Relaxed structures from a DFT study of these cases:
- the H-S pair (interstitial H and S on Ru's site) in Ru (P63/mmc); 96-site supercell
- interstitial H in Ru (P63/mmc); 96-site supercell
- S on Ru's site in Ru (P63/mmc); 96-site supercell

They can include metastable forms, forms that only their symmetry keeps from distorting, and reference structures, such as a clean host or a free molecule. Many lattices were held, and may come from another functional. Learned potentials proposed many of the starting structures, and made any amorphous part.

A supercell with interstitial H and S in place of Ru (1 H, 95 Ru and 1 S atoms), relaxed in r2SCAN:
97
Lattice="10.8325 0 0 -5.4162 9.3812 0 0 0 12.8055" pbc="T T T"
S 5.198 1.27 0.612
Ru 0.003 1.558 1.064
Ru 2.68 1.578 1.068
Ru 8.198 1.571 1.065
Ru -1.345 3.915 1.066
Ru 1.36 3.908 1.07
Ru 4.04 3.948 1.079
Ru 6.803 3.966 1.066
Ru -2.715 6.245 1.064
Ru 0 6.262 1.071
Ru 2.714 6.253 1.066
Ru 5.42 6.255 1.068
Ru -4.057 8.601 1.067
Ru -1.367 8.567 1.068
Ru 1.369 8.575 1.077
Ru 4.061 8.604 1.069
H 6.728 2.351 2.142
Ru 1.358 0.788 3.202
Ru 4.073 0.795 3.228
Ru 9.493 0.781 3.21
Ru 0.005 3.131 3.206
Ru 2.723 3.129 3.198
Ru 8.151 3.143 3.225
Ru -1.348 5.476 3.207
Ru 1.357 5.475 3.207
Ru 4.064 5.481 3.209
Ru 6.774 5.488 3.212
Ru -2.702 7.816 3.201
Ru 0.006 7.832 3.203
Ru 2.711 7.819 3.205
Ru 5.419 7.821 3.201
Ru 6.786 0.774 3.255
Ru 5.408 3.151 3.253
Ru 0.003 1.565 5.339
Ru 2.71 1.565 5.33
Ru 5.417 1.566 5.328
Ru 8.135 1.561 5.346
Ru -1.349 3.913 5.34
Ru 1.358 3.91 5.334
Ru 4.058 3.918 5.35
Ru 6.773 3.922 5.349
Ru -2.707 6.257 5.339
Ru 0.001 6.259 5.335
Ru 2.71 6.257 5.339
Ru 5.418 6.257 5.338
Ru -4.061 8.601 5.329
Ru -1.353 8.601 5.334
Ru 1.359 8.596 5.348
Ru 4.064 8.601 5.336
Ru 1.347 0.779 7.467
Ru 4.057 0.78 7.462
Ru 6.772 0.779 7.47
Ru 9.48 0.781 7.472
Ru -0.001 3.128 7.47
Ru 2.71 3.131 7.456
Ru 5.413 3.13 7.471
Ru 8.121 3.127 7.464
Ru -1.354 5.47 7.47
Ru 1.352 5.471 7.47
Ru 4.061 5.473 7.475
Ru 6.769 5.472 7.474
Ru -2.715 7.813 7.467
Ru 0.002 7.817 7.454
Ru 2.709 7.815 7.473
Ru 5.415 7.818 7.469
Ru -0.007 1.56 9.598
Ru 2.683 1.574 9.574
Ru 5.412 1.561 9.591
Ru 8.124 1.566 9.6
Ru -1.36 3.906 9.604
Ru 1.355 3.909 9.599
Ru 4.059 3.902 9.615
Ru 6.766 3.9 9.613
Ru -2.715 6.245 9.598
Ru -0.001 6.254 9.596
Ru 2.704 6.25 9.601
Ru 5.413 6.252 9.606
Ru -4.068 8.595 9.599
Ru -1.36 8.572 9.574
Ru 1.35 8.594 9.604
Ru 4.06 8.596 9.605
Ru 3.971 0.728 11.644
Ru 1.345 0.781 11.728
Ru 6.791 0.762 11.733
Ru 9.469 0.779 11.731
Ru 0 3.125 11.733
Ru 2.702 3.133 11.735
Ru 8.126 3.127 11.738
Ru -1.354 5.469 11.735
Ru 1.349 5.469 11.737
Ru 4.062 5.47 11.736
Ru 6.762 5.461 11.733
Ru -2.716 7.801 11.727
Ru 0.001 7.804 11.727
Ru 2.706 7.813 11.735
Ru 5.414 7.817 11.736
Ru 5.408 3.126 11.759

A supercell with interstitial H and S in place of Ru (1 H, 95 Ru and 1 S atoms), relaxed in r2SCAN:
97
Lattice="10.8325 0 0 -5.4162 9.3812 0 0 0 12.8055" pbc="T T T"
Ru 8.15 1.549 1.038
Ru 5.398 1.553 1.021
Ru 6.771 3.938 1.038
Ru -0.011 1.558 1.063
Ru 2.71 1.569 1.071
Ru -1.347 3.913 1.059
Ru 1.351 3.908 1.063
Ru 4.059 3.91 1.065
Ru -2.718 6.248 1.063
Ru -0.002 6.252 1.063
Ru 2.705 6.253 1.061
Ru 5.413 6.252 1.063
Ru -4.069 8.595 1.053
Ru -1.348 8.598 1.071
Ru 1.353 8.596 1.065
Ru 4.059 8.598 1.063
H 6.744 2.33 2.137
S 3.65 0.544 3.142
Ru 1.297 0.778 3.203
Ru 6.8 0.751 3.228
Ru 9.452 0.775 3.206
Ru -0.002 3.123 3.202
Ru 8.149 3.141 3.223
Ru 2.696 3.191 3.203
Ru 5.405 3.168 3.228
Ru -1.358 5.472 3.202
Ru 1.343 5.466 3.202
Ru 4.06 5.471 3.203
Ru 6.751 5.453 3.206
Ru -2.74 7.77 3.203
Ru 0.049 7.775 3.203
Ru 2.706 7.817 3.203
Ru 5.414 7.817 3.202
Ru -0.005 1.559 5.34
Ru 2.721 1.568 5.332
Ru 8.135 1.564 5.35
Ru -1.348 3.912 5.343
Ru 1.352 3.911 5.341
Ru 4.064 3.908 5.339
Ru 6.776 3.917 5.35
Ru -2.714 6.252 5.34
Ru 0.001 6.251 5.341
Ru 2.707 6.254 5.344
Ru 5.414 6.256 5.342
Ru -1.344 8.608 5.332
Ru 1.354 8.601 5.339
Ru 4.063 8.597 5.342
Ru 5.426 1.569 5.363
Ru -4.064 8.598 5.351
Ru 1.356 0.783 7.472
Ru 4.066 0.784 7.457
Ru 6.776 0.78 7.473
Ru 9.482 0.782 7.475
Ru 0.002 3.127 7.471
Ru 2.71 3.128 7.463
Ru 5.418 3.133 7.473
Ru 8.129 3.13 7.47
Ru -1.353 5.475 7.471
Ru 1.354 5.472 7.475
Ru 4.064 5.47 7.47
Ru 6.772 5.475 7.475
Ru -2.706 7.819 7.472
Ru 0.001 7.819 7.463
Ru 2.708 7.821 7.47
Ru 5.422 7.821 7.475
Ru 0.002 1.564 9.604
Ru 2.709 1.568 9.603
Ru 5.418 1.564 9.602
Ru 8.128 1.563 9.602
Ru -1.35 3.911 9.603
Ru 1.356 3.91 9.603
Ru 4.062 3.906 9.602
Ru 6.772 3.912 9.602
Ru -2.707 6.256 9.604
Ru 0.002 6.255 9.603
Ru 2.71 6.255 9.604
Ru 5.415 6.256 9.605
Ru -4.056 8.603 9.603
Ru -1.35 8.598 9.603
Ru 1.351 8.6 9.602
Ru 4.064 8.597 9.605
Ru 1.352 0.782 11.737
Ru 4.059 0.78 11.739
Ru 6.773 0.774 11.731
Ru 9.48 0.779 11.728
Ru 0.001 3.126 11.735
Ru 2.708 3.13 11.74
Ru 5.411 3.133 11.731
Ru 8.13 3.13 11.73
Ru -1.354 5.473 11.735
Ru 1.351 5.471 11.733
Ru 4.062 5.469 11.737
Ru 6.769 5.475 11.728
Ru -2.709 7.816 11.737
Ru 0.002 7.816 11.74
Ru 2.705 7.819 11.737
Ru 5.419 7.819 11.736

A supercell with interstitial H and S in place of Ru (1 H, 95 Ru and 1 S atoms), relaxed in r2SCAN:
97
Lattice="10.8325 0 0 -5.4162 9.3812 0 0 0 12.8055" pbc="T T T"
Ru 5.368 1.548 1.014
Ru 8.164 1.543 1.047
Ru -0.005 1.565 1.075
Ru 2.694 1.571 1.093
Ru -1.351 3.915 1.067
Ru 1.349 3.91 1.077
Ru 4.047 3.91 1.06
Ru 6.771 3.943 1.05
Ru -2.711 6.25 1.071
Ru 0.007 6.249 1.071
Ru 2.712 6.254 1.071
Ru 5.419 6.253 1.074
Ru -4.062 8.606 1.065
Ru -1.367 8.602 1.07
Ru 1.357 8.586 1.076
Ru 4.065 8.599 1.07
H 6.739 2.321 2.092
Ru 6.766 0.748 3.222
Ru 1.347 0.783 3.204
Ru 4.05 0.778 3.193
Ru 9.484 0.777 3.211
Ru -0.007 3.129 3.204
Ru 2.706 3.132 3.206
Ru 5.382 3.141 3.217
Ru 8.145 3.139 3.221
Ru -1.356 5.471 3.203
Ru 1.353 5.472 3.207
Ru 4.059 5.467 3.202
Ru 6.77 5.479 3.211
Ru -2.709 7.816 3.194
Ru 0 7.817 3.201
Ru 2.702 7.819 3.205
Ru 5.417 7.82 3.201
Ru -0.002 1.563 5.339
Ru 2.704 1.564 5.338
Ru 5.409 1.563 5.34
Ru 8.126 1.56 5.34
Ru -1.357 3.911 5.34
Ru 1.351 3.909 5.337
Ru 4.057 3.907 5.342
Ru 6.766 3.914 5.34
Ru -2.711 6.256 5.337
Ru -0.002 6.254 5.335
Ru 2.71 6.255 5.336
Ru 5.414 6.256 5.337
Ru -4.06 8.602 5.336
Ru -1.36 8.598 5.337
Ru 1.347 8.598 5.341
Ru 4.063 8.596 5.337
Ru 1.351 0.781 7.472
Ru 4.059 0.783 7.481
Ru 6.771 0.781 7.469
Ru 9.479 0.782 7.465
Ru -0.003 3.13 7.471
Ru 2.707 3.131 7.47
Ru 5.413 3.129 7.474
Ru 8.124 3.127 7.467
Ru -1.353 5.474 7.469
Ru 1.355 5.473 7.464
Ru 4.061 5.47 7.47
Ru 6.773 5.472 7.465
Ru -2.71 7.818 7.474
Ru 0 7.816 7.468
Ru 2.706 7.819 7.466
Ru 5.42 7.822 7.471
Ru 0.001 1.567 9.598
Ru 2.699 1.57 9.589
Ru 5.412 1.568 9.615
Ru 8.137 1.56 9.6
Ru -1.356 3.912 9.601
Ru 1.352 3.911 9.597
Ru 4.056 3.908 9.606
Ru 6.772 3.912 9.598
Ru 0.01 6.25 9.599
Ru -2.706 6.254 9.598
Ru 2.713 6.254 9.599
Ru 5.42 6.255 9.597
Ru -4.06 8.607 9.609
Ru -1.361 8.598 9.604
Ru 1.362 8.594 9.587
Ru 4.067 8.598 9.6
S 4.498 0.56 11.692
Ru 1.334 0.788 11.742
Ru 6.841 0.771 11.731
Ru 9.523 0.779 11.732
Ru 0.001 3.129 11.738
Ru 2.691 3.148 11.74
Ru 8.131 3.127 11.733
Ru 5.424 3.197 11.732
Ru 1.374 5.445 11.738
Ru -1.348 5.476 11.737
Ru 4.062 5.473 11.737
Ru 6.784 5.474 11.731
Ru -2.752 7.78 11.739
Ru 0.029 7.774 11.738
Ru 2.712 7.816 11.736
Ru 5.418 7.819 11.739

A supercell with interstitial H and S in place of Ru (1 H, 95 Ru and 1 S atoms), relaxed in r2SCAN:
97
Lattice="10.8325 0 0 -5.4162 9.3812 0 0 0 12.8055" pbc="T T T"
S 5.416 1.106 0.882
Ru 0 1.553 1.066
Ru 2.645 1.587 1.062
Ru 8.188 1.587 1.062
Ru -1.355 3.911 1.068
Ru 1.355 3.911 1.068
Ru 4.051 3.936 1.075
Ru 6.782 3.936 1.075
Ru -2.724 6.225 1.065
Ru 2.724 6.225 1.065
Ru 0 6.252 1.062
Ru 5.416 6.256 1.068
Ru -4.061 8.598 1.066
Ru -1.38 8.553 1.068
Ru 1.38 8.553 1.068
Ru 4.061 8.598 1.066
Ru 1.351 0.784 3.205
Ru 4.038 0.823 3.178
Ru 6.795 0.823 3.178
Ru 9.482 0.784 3.205
Ru 0 3.127 3.207
Ru 2.713 3.13 3.199
Ru 8.119 3.13 3.199
Ru 5.416 3.151 3.222
Ru -1.351 5.473 3.206
Ru 1.351 5.473 3.206
Ru 4.061 5.481 3.211
Ru 6.771 5.481 3.211
Ru -2.716 7.806 3.199
Ru 0 7.783 3.193
Ru 2.716 7.806 3.199
Ru 5.416 7.823 3.204
H 5.416 0.008 4.253
Ru 0 1.561 5.339
Ru 2.702 1.568 5.329
Ru 5.416 1.6 5.343
Ru 8.131 1.568 5.329
Ru -1.358 3.909 5.334
Ru 1.358 3.909 5.334
Ru 4.061 3.914 5.341
Ru 6.771 3.914 5.341
Ru 0 6.249 5.344
Ru -2.708 6.257 5.341
Ru 2.708 6.257 5.341
Ru 5.416 6.258 5.337
Ru -4.06 8.6 5.336
Ru 4.06 8.6 5.336
Ru -1.38 8.585 5.358
Ru 1.38 8.585 5.358
Ru 1.352 0.784 7.471
Ru 4.056 0.787 7.475
Ru 6.777 0.787 7.475
Ru 9.48 0.784 7.471
Ru 0 3.128 7.47
Ru 2.711 3.126 7.465
Ru 5.416 3.132 7.474
Ru 8.121 3.126 7.465
Ru -1.353 5.469 7.472
Ru 1.353 5.469 7.472
Ru 4.061 5.472 7.473
Ru 6.771 5.472 7.473
Ru -2.712 7.815 7.474
Ru 0 7.817 7.472
Ru 2.712 7.815 7.474
Ru 5.416 7.821 7.47
Ru 0 1.561 9.599
Ru 2.703 1.567 9.6
Ru 5.416 1.566 9.61
Ru 8.13 1.567 9.6
Ru -1.359 3.908 9.605
Ru 1.359 3.908 9.605
Ru 4.061 3.907 9.61
Ru 6.772 3.907 9.61
Ru -2.709 6.251 9.6
Ru 0 6.255 9.6
Ru 2.709 6.251 9.6
Ru 5.416 6.255 9.604
Ru -4.062 8.598 9.602
Ru -1.356 8.594 9.601
Ru 1.356 8.594 9.601
Ru 4.062 8.598 9.602
Ru 1.353 0.78 11.731
Ru 4.045 0.776 11.734
Ru 6.787 0.776 11.734
Ru 9.48 0.78 11.731
Ru 0 3.125 11.732
Ru 2.712 3.13 11.741
Ru 5.416 3.132 11.737
Ru 8.121 3.13 11.741
Ru -1.353 5.468 11.736
Ru 1.354 5.468 11.736
Ru 4.065 5.471 11.733
Ru 6.767 5.471 11.733
Ru -2.71 7.806 11.734
Ru 0 7.806 11.722
Ru 2.71 7.806 11.734
Ru 5.416 7.82 11.734

A supercell with interstitial H and S in place of Ru (1 H, 95 Ru and 1 S atoms), relaxed in r2SCAN:
97
Lattice="10.8325 0 0 -5.4162 9.3812 0 0 0 12.8055" pbc="T T T"
H 5.416 3.01 0.608
Ru 0 1.553 1.067
Ru 2.652 1.587 1.065
Ru 8.18 1.587 1.065
Ru -1.358 3.907 1.066
Ru 1.358 3.907 1.066
Ru 4.001 3.963 1.076
Ru 6.832 3.963 1.076
Ru -2.721 6.237 1.069
Ru 0 6.247 1.066
Ru 2.721 6.237 1.069
Ru 5.416 6.251 1.069
Ru -1.395 8.534 1.06
Ru 1.395 8.534 1.06
Ru -4.057 8.597 1.066
Ru 4.057 8.597 1.066
S 5.416 0.964 1.324
Ru 1.355 0.782 3.207
Ru 4.036 0.768 3.215
Ru 6.796 0.768 3.215
Ru 9.477 0.782 3.207
Ru 0 3.126 3.207
Ru 2.709 3.127 3.205
Ru 5.416 3.137 3.212
Ru 8.124 3.127 3.205
Ru -1.354 5.47 3.204
Ru 1.354 5.47 3.204
Ru 4.061 5.476 3.215
Ru 6.772 5.476 3.215
Ru -2.712 7.807 3.212
Ru 0 7.802 3.225
Ru 2.712 7.807 3.212
Ru 5.416 7.822 3.204
Ru 0 1.562 5.338
Ru 2.702 1.569 5.343
Ru 5.416 1.567 5.332
Ru 8.13 1.569 5.343
Ru -1.358 3.91 5.335
Ru 1.358 3.91 5.335
Ru 4.059 3.907 5.33
Ru 6.774 3.907 5.33
Ru -2.707 6.254 5.342
Ru 0 6.258 5.341
Ru 2.708 6.254 5.342
Ru 5.416 6.259 5.335
Ru -4.063 8.6 5.337
Ru -1.357 8.593 5.344
Ru 1.357 8.593 5.344
Ru 4.063 8.6 5.337
Ru 1.352 0.784 7.471
Ru 4.06 0.782 7.471
Ru 6.773 0.782 7.471
Ru 9.48 0.784 7.471
Ru 0 3.127 7.468
Ru 2.708 3.124 7.472
Ru 5.416 3.128 7.468
Ru 8.124 3.124 7.472
Ru -1.352 5.472 7.47
Ru 1.352 5.472 7.47
Ru 4.061 5.475 7.465
Ru 6.771 5.475 7.465
Ru -2.709 7.818 7.472
Ru 0 7.822 7.482
Ru 2.709 7.818 7.472
Ru 5.416 7.82 7.469
Ru 0 1.563 9.602
Ru 2.711 1.561 9.617
Ru 5.416 1.562 9.614
Ru 8.121 1.561 9.617
Ru -1.354 3.906 9.604
Ru 1.355 3.906 9.604
Ru 4.048 3.918 9.581
Ru 6.785 3.918 9.581
Ru -2.708 6.255 9.598
Ru 0 6.256 9.605
Ru 2.708 6.255 9.598
Ru 5.416 6.257 9.6
Ru -4.063 8.599 9.605
Ru -1.355 8.601 9.607
Ru 1.356 8.601 9.607
Ru 4.063 8.599 9.605
Ru 1.349 0.78 11.735
Ru 4.07 0.8 11.736
Ru 6.762 0.8 11.736
Ru 9.483 0.78 11.735
Ru 0 3.127 11.734
Ru 2.709 3.128 11.735
Ru 8.124 3.128 11.735
Ru 5.416 3.151 11.651
Ru -1.355 5.47 11.734
Ru 1.355 5.47 11.734
Ru 4.057 5.478 11.723
Ru 6.775 5.478 11.723
Ru -2.711 7.809 11.733
Ru 0 7.816 11.725
Ru 2.711 7.809 11.733
Ru 5.416 7.817 11.738
